{"compound": "BBeTa", "space_group": "I4_1md", "method": "r²SCAN", "shear strain at the peak stress [%]": 25, "ideal shear strength of the (001) planes along a [GPa]": 47.0}
{"compound": "LiO12Ta12", "space_group": "Im-3m", "method": "r²SCAN", "shear strain at the peak stress [%]": 28, "ideal shear strength of the (001) planes along a [GPa]": 30.6}